| formula | system | theory | remark | result |
|---|---|---|---|---|
| bare Ru(0001) | reaction Si(OH)(OtBu)3 → C12H27O4Si* + H* (by O-H scission; Si(OH)(OtBu)3 = tris(tert-butoxy)(hydroxy)silane) at a full inhibitor layer of (dimethylamino)trimethylsilane (bound by SiMe3(NMe2) → SiC5H14N* + ½ H2; 1.9 per nm²), less one molecule per cell,, 1.57 nm² cell, gas at 10 Pa | transition-state theory on r2SCAN+rVV10 | not checked against measurements; an unconfirmed saddle; assumes that the H is carried off; with estimated vibrations | log10 of the net rate per site in s⁻¹, ignoring competing reactions (150 °C) 4.2; log10 of the net rate per site in s⁻¹, ignoring competing reactions (250 °C) 4.2; log10 of the net rate per site in s⁻¹, ignoring competing reactions (350 °C) 4.1 |
| methylated amorphous SiO2 (a model of SiOCH), with 2.8 Si-CH3 and 1.4 OH per nm², carrying the product of O-H* + Ru(dmpd)2 → O-Ru(dmpd)* + Hdmpd | reaction Ru(dmpd)* + H2 → RuH* + Hdmpd, surface cell area 1.45 nm², p = 10 Pa | transition-state theory on ωB97M-V//r2SCAN+rVV10 | not checked against measurements; a spin crossing wasn't calculated; one patch of a glass that a learned potential made; the precursor's own reaction is doubtful; the product can fall back, so it assumes a further step that takes 1 s; the slab may have a lower form | log10 of the net rate per site in s⁻¹, ignoring competing reactions (150 °C) -7.8; log10 of the net rate per site in s⁻¹, ignoring competing reactions (250 °C) -8.5; log10 of the net rate per site in s⁻¹, ignoring competing reactions (350 °C) -8.9; log10 of the net rate per site in s⁻¹, ignoring competing reactions (450 °C) -8.9 |